Computed values

Q: What does HSE06 on r2SCAN geometries give for an O atom (bonded to 1 In, 1 Ga and 2 Zn at 1.86 to 2.44 Å) in a-InGaZnO4 model prepared by cooling at 270 K/ps (pristine, quenched model 7) (remark: such values missed their lab check; a learned potential made the glass; the sign means little, as η is near 1)?
A: The ¹⁷O quadrupole coupling constant (C_Q) is 2.99 MHz.

Task: estimate the r2SCAN+rVV10//rev-vdW-DF2 result for the bond-breaking step that turns adsorbed SiHF into adsorbed SiH plus fluorine adatom on Ni/Si-terminated NiSi(111) (remark: the same calculation in rev-vdW-DF2 missed its lab check; the surface itself rearranges).
Answer: activation energy from the adsorbed reactant 0.25 eV